First-principles data

We ran r2SCAN+rVV10 on P substituting for O in Ca6Mg2O [Fm-3m] (1 in 4) and found that its average DOS within approximately ±0.4 eV of the Fermi level is 0.748 states/eV per atom.
We ran HSE06 hybrid DFT on a Zr atom occupying a Cr lattice site (ZrCr) in cubic Laves phase TiCr2 (1/16 substitution) and found that its average DOS within approximately ±0.4 eV of the Fermi level is 0.494 states/eV per atom.
When Mn3Al9Ga [#8] (near configuration) is calculated with r2SCAN meta-GGA, the average DOS within approximately ±0.4 eV of the Fermi level is 0.401 states/eV per atom, the spin polarization ratio near the Fermi energy is -16.79 %, the total spin moment per cell is 10.84 Bohr magnetons, the maximum local spin moment is 2.189 Bohr magnetons and the binding energy Eb of the defect pair (negative for attraction) is -0.030 eV.
We ran GAM on MoFe3Si2 [#123] and found that its average DOS within approximately ±0.4 eV of the Fermi level is 0.673 states/eV per atom.
When Mg3Y3PdGa2 [#157] is calculated with optB88-vdW, the average DOS within approximately ±0.4 eV of the Fermi level is 0.719 states/eV per atom.
When V3WMn4 [#47] is calculated with r2SCAN meta-GGA, the average DOS within approximately ±0.4 eV of the Fermi level is 0.587 states/eV per atom.
When ScTi3 [#59] is calculated with vdW-DF, the average DOS within approximately ±0.4 eV of the Fermi level is 1.287 states/eV per atom.
We ran r2SCAN meta-GGA on a neutral Mg vacancy in MgLaPd2Zn [I-4m2] (25-atom cell) and found that its average DOS within approximately ±0.4 eV of the Fermi level is 0.472 states/eV per atom.
We ran r2SCAN meta-GGA on CaAgPb2 [#129] and found that its average DOS within approximately ±0.4 eV of the Fermi level is 0.447 states/eV per atom.
When Ni6Co3Cu2Al [#71] is calculated with BLYP, the average DOS within approximately ±0.4 eV of the Fermi level is 1.110 states/eV per atom, the spin polarization ratio near the Fermi energy is -57.91 % and the maximum local spin moment is 1.642 Bohr magnetons.
When a neutral Au monovacancy (VAu) (site 3 of 4) in CaAu4Al8Si [#99] (28-atom supercell) is calculated with AM05, the average DOS within approximately ±0.4 eV of the Fermi level is 0.299 states/eV per atom.
When In substituting for Sn in SnTe3 [P4/mmm] (1 in 8) is calculated with WC, the average DOS within approximately ±0.4 eV of the Fermi level is 0.501 states/eV per atom.